| Formula | Symmetry | System | Method | Mean distance to the nearest neighbour [Å] | Distance between the film's outermost nuclei [Å] | Shortest distance between two atoms [Å] |
|---|---|---|---|---|---|---|
| Cs2 F4 O2 Te1(010) slab | C2/m, No. 12 | 12.5 Å thick | HSE06 | 2.132 | 11.87 | 1.797 |